Calculated properties

- sulvanite-type copper tantalum selenide, +2.4% uniaxial deformation along [111]: r²SCAN wavenumber of the lowest-lying optical phonon at the Brillouin zone centre (negative if imaginary) 74.72 1/cm, ⟨ε∞⟩ 6.502, polarization-averaged long-wavelength refractive index 2.550, birefringence n∥ − n⊥ relative to the optic axis 0.025
- ordered Cu2P0.5As0.5 (P4mm, no. 99): GGA-PBEsol mean atomic volume 13.1 A^3/atom
- YTaAg2Cu8 (R3m, no. 160), biaxially strained by +2% in the (0001) plane: r²SCAN near-Fermi-level density of states (DOS, window half-width ≈ 0.4 eV) 0.423 states/eV per atom, energy relative to the unstrained structure 8.585 meV atom⁻¹, average in-plane normal stress (+ tensile, − compressive) 4.841 GPa
- MgCd4ZnS6 (P3m1), +2.4% biaxial strain in the (10-10) plane, other dimensions held: GGA-PBEsol calculated minimum direct band gap 1.160 eV
- PbGe (F-43m): GGA-PBEsol near-Fermi-level density of states (DOS, window half-width ≈ 0.2 eV) 0.170 states/eV per atom, average vF 8.144 10⁵ m/s
- In4Se3S (P3m1): PET-MAD-S 1.6+D3(BJ) (machine-learned potential) Hill shear modulus 15.99 GPa, Hill Young's modulus EH 40.83 GPa, elastic tensor component C11 72.18 GPa, elastic tensor component C12 26.25 GPa, elastic tensor component C13 13.35 GPa, elastic tensor component C33 39.98 GPa
- Cu2InAlO4 (P-6m2, no. 187), -1% uniaxial deformation along [0001]: GGA-PBEsol unit-cell parameter a 3.081 Å, lattice parameter c 22.84 Å, density 5.886 g cm⁻³, mean nearest-neighbour distance 1.884 Å, shortest Cu nearest-neighbour distance 1.823 Å, first-shell Cu bond distance (max.) 1.831 Å
- CdCl2-type cobalt chloride, -1.6% uniaxial deformation along [11-20]: rVV10 (remark: without LO-TO splitting) highest Γ-point phonon frequency 249 1/cm